First-principles data

DFT (LDA) predicts that As2CuSe (P3m1) has a lowest optical phonon at the zone centre (negative if imaginary) of 53.74 cm⁻¹.

DFT-HSE06 gives a (11-20)-oriented ordered Mg0.25Cd0.75S0.75Se0.25 surface (P3m1) (6.2 Å thick film) a calculated smallest direct gap of 3.033 eV.